{"formula": "Rb₃ZnF₆", "sg": "I4/m", "xc": "HSE06 hybrid DFT", "size of the largest magnetic moment inside any zinc atomic sphere [μB]": 0.32, "size of the largest magnetic moment inside any fluorine atomic sphere [μB]": 0.17}